tetragonal MgLi2Sb2O7 (space group I4/mmm, No. 139), at 12 GPa
functional: PBE
mean atomic volume: 10.5 Å³ per atom